DFT results

Within r2SCAN+rVV10, inverse perovskite Nd3SnN is found to have a free-carrier plasma energy without interband screening of 4.15 eV, an energy of the lowest-lying plasmon of 6.56 eV, a total solar absorptance of an opaque surface of 50 %, a visible transmittance T_vis at a film thickness of 10 nm of 33 % and an absorptive part ε_2 of the interband dielectric function averaged from 800 to 2500 nm of 15.

Within r2SCAN+rVV10, Au3 Ba2 Bi4 Ca1 in P-4m2 is found to have an average Bader charge of Ba of 1.34 e, an average Bader charge of Ca of 1.35 e, an average Bader charge of Au of -0.83 e and an average Bader charge of Bi of -0.38 e.

Within r2SCAN, N1 Sc2 Sn1 Y1 in P4/mmm is found to have a Re(ε) at 633 nm of 0.22 and an ε_2 at 633 nm of 8.3.

Fe1 O7 Sr3 Ti1 in I4mm was studied in r2SCAN+U, where its μ_Fe equals 3.49 μ_B.

C17H20O2 in P-1 was studied in r2SCAN+rVV10, where its valence-band separation E_v1 − E_v2 equals 0.03 eV.

Within r2SCAN, La4 Mg1 in I4/m is found to have a free-carrier plasma frequency of 3.42 eV, an rms electron group velocity at E_F of 3.57 ×10⁵ m/s, a ρ·λ of 15.7 ×10⁻¹⁶ Ω m², a smallest principal plasma frequency of 3.24 eV, a maximum plasma frequency of 3.76 eV and a best-axis ρλ of 13.1 ×10⁻¹⁶ Ω m².

Within r2SCAN, Al1 O24 P6 Ta3 in R3 is found to have an average Bader charge of Al of 2.64 e, an average Bader charge of Ta of 3.18 e, an average Bader charge of P of 3.93 e and an average Bader charge of O of -1.49 e.

Ca3 N6 U1 Y2 in C2/m was studied in r2SCAN, where its heat of formation equals -1.68 eV per atom.

C12H8Cl2N4Ni in Fdd2 was studied in r2SCAN+rVV10, where its atomic volume equals 11.3 Å³/atom.

Within r2SCAN+U+rVV10 shifted to the HSE06 gap, F1 I2 In1 V1 in P4/mmm is found to have a calculated absorption onset relative to the band gap of 1.07 eV, an energy at which direct absorption first reaches 10 per micrometre of 2.85 eV, an absorption coefficient at 589 nm from direct transitions of 1.3 per μm and an ideal solar cell efficiency for a 0.5 μm thick absorber with direct absorption only of 9.0 %.

Au1 Yb2 in Pnma was studied in r2SCAN, where its modulus of rigidity (G) equals 16.1 GPa, its Young's modulus (Y) equals 43.5 GPa, its Poisson ratio equals 0.35, its mass density equals 11.3 g/cm³, its B equals 49.1 GPa and its A^U equals 0.98.

Ca2 Ir2 Zn1 in Immm was studied in r2SCAN, where its electronic density of states N(E_F) with SO coupling equals 0.49 per eV per atom and its cohesive energy E_c including the spin-orbit interaction equals 4.17 eV per atom.

C18H28CoF6O6 in P-1 was studied in r2SCAN+rVV10, where its distance to the convex hull equals 201 meV/atom, its cohesive energy (E_coh) equals 4.48 eV per atom and its mass density equals 1.63 g/cm³.

Within r2SCAN, La4FeZn in C2/c is found to have a La 5d partial density of states at the Fermi level per eV per La atom of 0.87, a La 4f partial density of states at the Fermi level per eV per La atom of 0.099, a Fe 3d partial density of states at the Fermi level per eV per Fe atom of 0.78 and a Zn 3d partial density of states at the Fermi level per eV per Zn atom of 0.011.

Within r2SCAN+rVV10, Ag1 Pd1 Sb2 Sr1 in I-4m2 is found to have a D(E_F) of 0.24 per eV per atom.

Within r2SCAN, CoPt5 in Cmmm is found to have a magnetic polarization J of 0.47 T and a spin polarization at the Fermi level of -4 %.